First-principles data

Crystal	Space group	Theory	E above hull [meV atom⁻¹]	Cohesive energy Ec [eV/atom]	Crystal density [g/cm³]
orthorhombic Sc2SeSBr2	Pmm2, No. 25	r²SCAN+rVV10	11	4.89	3.85